Calculated properties

HSE06 run on (010)-oriented Sc3GaAlN5 surface in Imm2, no. 44, t_film = 8.8 Å finished: ionization potential = 4.54 eV
HISS run on SiBiTe3, isolated sheet finished: ionization potential = 6.03 eV
PBEsol run on (110)-oriented Fr2KAlCl6 surface in Fm-3m, no. 225, t_film = 7.5 Å finished: ionization potential = 6.20 eV
LDA run on (010)-oriented CsRbIn2O2 surface in Cm, no. 8, t_film = 7.1 Å (remark: doubtful: the cells may differ in a second way, such as a distortion that only some of them made, so their differences needn't come from the stated change) finished: ionization potential = 3.38 eV
SG4 run on (010)-oriented calcium metaniobate surface in C2/m, no. 12, t_film = 7.6 Å finished: ionization potential = 6.43 eV
PBEsol run on (11-20)-oriented InScO3 surface in P6_3/mmc, no. 194, t_film = 3.4 Å finished: ionization potential = 5.93 eV
vdW-DF3-opt2 run on Al3BNP3 in Cm, (010) surface, 8.7 Å film finished: ionization potential = 5.37 eV
r²SCAN+D3(BJ) run on (110)-oriented NaAuC2 surface in P4/mmm, no. 123, t_film = 5.3 Å finished: ionization potential = 5.66 eV
HISS+SOC run on (100)-oriented KGeNO surface in Pca2_1, no. 29, t_film = 14.4 Å finished: ionization potential = 6.02 eV
r2SCAN run on Mg3ZnO4 in Cm, (010) surface, 8.2 Å film finished: ionization potential = 5.72 eV
WC run on (0001)-oriented YBiO3 surface in R-3, no. 148, t_film = 9.8 Å finished: ionization potential = 6.32 eV
HSEsol run on W2MoS4Te2, neutral Mo antisite on the Te site (Mo_Te) (next to 1 Mo and 2 W) in a sheet, supercell of 27 atoms (remark: doubtful) finished: ionization potential = 4.66 eV
r2SCAN run on (100)-oriented K5H4F surface in Immm, no. 71, t_film = 7.8 Å finished: ionization potential = 3.61 eV
r²SCAN+D3(BJ) run on In2GaP2Sb in Imm2, (010) surface, 12.5 Å film finished: ionization potential = 4.76 eV
r²SCAN+rVV10 run on (001)-oriented cobalt phosphoselenide surface in P2_13, no. 198, t_film = 11.0 Å finished: ionization potential = 5.23 eV
r2SCAN run on SrZnAsF, (100) film, about 8 Å thick, with P for the outermost As finished: ionization potential = 3.75 eV
LDA run on (010)-oriented Na2HOBr surface in P2_1/m, no. 11, t_film = 7.4 Å finished: ionization potential = 6.06 eV
PBEsol run on (010)-oriented PbSnSTe surface in P2_1/m, no. 11, t_film = 4.3 Å finished: ionization potential = 4.70 eV
HSE06 run on (110)-oriented gallium vanadate surface in Cmcm, no. 63, t_film = 13.8 Å finished: ionization potential = 5.02 eV
r2SCAN run on (100)-oriented Pb4SnSe5 surface in Immm, no. 71, t_film = 4.3 Å finished: ionization potential = 4.86 eV
r²SCAN+D3(BJ) run on (11-20)-oriented Cd4ZnSe5 surface in R3m, no. 160, t_film = 6.3 Å finished: ionization potential = 5.89 eV
HSE06 run on HgP2 in Pna21, (100) surface, 19.6 Å film finished: ionization potential = 5.12 eV
SCAN+rVV10 run on (11-20)-oriented InAl3As3Sb surface in R3m, no. 160, t_film = 4.2 Å finished: ionization potential = 5.61 eV
PBEsol run on (100)-oriented CdHgZn3Se5 surface in Imm2, no. 44, t_film = 4.1 Å finished: ionization potential = 5.45 eV